Q: What does HSE give for RbLaBe2F8 [R-3]?
A: The calculated band gap is 8.87 eV.

Task: estimate the r²SCAN result for ZrSiP2 [Pm].
Answer: calculated band gap 0.00 eV